Calculated properties

| crystal | symmetry | case | functional | remark | result |
|---|---|---|---|---|---|
| a free-standing (-111) film of 6 cation layers cut from monoclinic (P21/c) ZrO2 | - | 2×1 cell, bare, doped with 2 La for Zr and 1 O vacancy per 89 Å² cell, dopants in the second cation layer | r2SCAN+rVV10 | not checked against measurements | ⟨ECoN⟩ of La 6.75; ⟨d_bond⟩ of La 2.397 Å; average Bader charge of La 2.13 e; smallest lanthanum–lanthanum spacing 3.66 Å; shortest La–V_O distance 1.76 Å; mean Δ(bond vector) far from dopants 0.03 Å |
| hydroxylated bixbyite Y2O3(111), with 3.1 bridging OH per nm² | - | band of the O-H stretch of OH bonded to three Y (one mode per cell) at the reacting site after the step O-H* + MoO2Cl2 → O-MoO2Cl* + HCl, 1.9 nm² cell | r2SCAN+rVV10 | the product may have lower forms | mean internuclear distance r of the bonds taking part in the stretch 0.961 Å; longitudinal interatomic force constant (Cartesian IFC) of the bond 50.2 eV/Å² |
| Al(CH3CH(CH2)CH3)2 adsorbed on Al/Ru-terminated RuAl(110) | - | - | rev-vdW-DF2 | this method missed its lab check | E_form (ref. Al(s), CH4(g), H2(g)) 2.96 eV |
| AlH(CH3)2* on Al/Co-terminated CoAl(110) precovered with 14.3 Al*/nm² | - | periodic surface cell of 0.91 square nanometres | r2SCAN+rVV10//rev-vdW-DF2 | the same calculation in rev-vdW-DF2 missed its lab check on clean surfaces; it may split as it lands; the slab's lower magnetic state isn't used | E_ad (negative = bound) -1.93 eV |
| 3C-SiC (F-43m) containing 3.0×10²¹ cm⁻³ of substitutional Zn_C (6.25% of the C sublattice) | - | periodically repeated neutral dopants, lattice constants fixed at the undoped r2SCAN values, no SOC | HSE06 on r2SCAN geometries | not checked against measurements | mag. moment/dopant 2.07 Bohr magnetons; Zn local moment 0.41 Bohr magnetons; magnetic moment on the atoms neighboring Zn 0.44 Bohr magnetons |
| alpha-alumina | - | (Ca_Al + Ge_Al) complex, ground-state structure at each charge state q | DD-r2SCAN | the supercell may bias an open shell's anisotropy; not checked against measurements | strain derivative of the defect formation energy, dE_f/dε, for biaxial tension in the (001) plane, q = +2, E_F at the VBM -238 meV/%; lowest slope of formation energy vs. tensile strain among defect orientations, uniaxial stress along [100], charge +2, Fermi level at the valence band maximum -116 meV/%; max ∂E_form/∂ε for [100] uniaxial stress, tension positive, maximum taken over orientations, charge state q = +2, ε_F = VBM -43 meV/% |
| amorphous InGaZnO4 of low density (5.24 g/cm³) | - | Zn atom (with a share of the trapped electrons; neighbours O at 2.01, 2.02 and 2.03 Å; nearest metal Zn at 2.56 Å; 1.86 Å from the defect) at an O vacancy with one H 3.7 Å away (charge -1; as H on metal; the missing O was bonded to 1 In and 2 Zn; the metals nearest to the vacant site are In at 1.7 Å, Zn at 1.8 Å, Zn at 1.9 Å, Zn at 2.5 Å and Zn at 3.2 Å) | r²SCAN | not checked against measurements; a learned potential made the glass; metals trap two of the electrons, and in HSE06 such forms are almost never as stable as charge +1; without the cell's charged background, about 0.2 eV higher per unit of positive charge; with the core hole its sign may differ | Zn 1s binding energy shift without final-state effects, relative to the Zn average in the defect-free film 0.80 eV; initial-state contribution to the Zn 1s binding energy shift, referenced to the same atom with no defect present 0.86 eV |
| Pt2Al3 | P-3m1 | free-standing 0.75 nm diameter [10-10] nanowire, 20 atoms per repeat, as Al12Pt8, 300 K, current along the wire | r²SCAN | not checked against measurements; partly reconstructed from the ideal cut; a lower structure may have been missed | G_ball (ΔE_F = -0.2 eV) 1.78 G₀; G_ball (ΔE_F = -0.1 eV) 1.81 G₀; G_ball (ΔE_F = +0.1 eV) 1.51 G₀; G_ball (ΔE_F = +0.2 eV) 1.60 G₀ |
| NiO(100) at zero adsorbate coverage | - | etch step PF3(g) → F (on 1 Ni) + PF2 (on 1 O), which forms POF2, where the POF2 is held as an anion (PF3 breaking its P-F bond), in-plane supercell area: 1.38 nm2 | HSE06-D3(BJ)//r2SCAN+rVV10 | not checked against measurements; no Hubbard U | ΔE_rxn (separated reactants → product) 0.12 eV |
| antipolar orthorhombic (Pbca) HfO2 with Ho on 18.8% of the cation sites and compensating vacancies on 4.69% of the O sites | - | stress-free, one quasi-random Hf26Ho6O61 cell | r²SCAN | not checked against measurements; the polar phase is strongly distorted; a more distorted form of the stress-free antipolar phase is lower | ΔE relative to the polar Pca2_1 phase 1.1 meV per formula unit |
| clean InP(110) slab | - | reaction H2S(g) → SH* + H* (dissociative adsorption; SH goes to the In atom and H to the P atom) at two top atoms that face each other across a trough (bare In and bare P), computational cell spanning 1.47 nm^2 | transition-state theory on r2SCAN+rVV10 | this method missed its lab check on barriers | common logarithm of the rate coefficient in s⁻¹ for reaction from the adsorbed state at T = 400 °C 11.8; common logarithm of the rate coefficient in s⁻¹ for reaction from the adsorbed state at T = 550 °C 11.9; common logarithm of the rate coefficient in s⁻¹ for reaction from the adsorbed state at T = 700 °C 12.1 |
| (111) face of bare platinum | - | ordered monolayer of the carboxylic acid C7H6O2 (R-COOH → RCOO* + ½ H2, R = phenyl), 3.75 molecules/nm², 1 per cell | rev-vdW-DF2 | not checked against measurements | SAM formation energy per molecule vs the unfunctionalized surface and gas-phase precursor (negative if exothermic) -0.51 eV; grafting energy per unit area from the vapour onto the ungrafted surface (negative = favourable) -1.9 eV/nm²; work function of the bare surface 5.98 eV |
| amorphous In-Ga-O with In:Ga = 2:1 | - | O atom (neighbours Ga at 1.93 Å (which has 6 O), Ga at 2.02 Å (5 O), In at 2.22 Å (6 O), In at 2.23 Å (6 O); 3.0 Å from the defect) at an O vacancy (charge +2; the missing O was bonded to 2 In and 1 Ga; nearest metals Ga at 2.0 Å, In at 2.2 Å, In at 2.6 Å, In at 3.0 Å and Ga at 3.4 Å), smeared by 1 eV, energy axis anchored to the peak position measured for ZnO | r2SCAN with half a core hole | such values missed their lab check; a learned potential made the glass | oxygen K-edge photoabsorption onset (defined by σ reaching 0.25 Mb) 531.80 eV; O K-edge XAS intensity-weighted average energy (IWAE, 528–548 eV) 539.07 eV; position of the 1st of 3 absorption peaks at the O K edge 533.2 eV; O K-edge XAS peak position (peak 2 of 3) 534.8 eV; O K-edge XANES peak position (peak 3 of 3) 540.5 eV |
| low-cristobalite SiO2(101) (single-silanol coverage: 4.9 nm⁻²) | - | band of the bend of OH bonded to Hf and Si (mixed with the O-C stretch of CH3 bonded to O; one mode per cell) at the reacting site after the step O-Hf(OMe)3* + H2S → O-Hf(OMe)2(SH)* + MeOH (earlier: Hf(OMe)4 monomer binds at O-H and loses OMe as MeOH), slab model with a cell area of 1.6 nm² | PBEsol | such values missed their lab check in r2SCAN+rVV10; the product may have lower forms | band position (harmonic approximation) 1137 cm⁻¹ |
| amorphous In-Zn-O with In:Zn = 2:1 | - | In atom (bonded to 5 O and 1 H; to 6 O without the defect; 1.99 Å from the defect) at an O vacancy holding one H (charge +1; as H on metal; the missing O was bonded to 4 In; nearest metals In at 1.9 Å, In at 2.1 Å, In at 2.4 Å, In at 2.6 Å and In at 3.3 Å) | HSE06 on r2SCAN geometries | such values missed their lab check, which had only other elements; a learned potential made the glass | ¹¹⁵In quadrupolar coupling constant C_Q -183 MHz |
| TaN(100) (cubic, clean, distorted) | - | B atom (bonded to 4 H and B; one of 2 alike) of intact adsorbed B2H6, 0.65 nm⁻² coverage | r2SCAN ΔSCF on r2SCAN+rVV10 geometries | its lab check passed, but had no case like this; the thin slab distorts; the surface is metastable, as it has a lower form; the slab is probably too thin, so it may be 0.4 eV off; at best metastable, as a reacted form is lower | B 1s core-level binding energy relative to E_F (calibrated against one experimental peak) 189.78 eV |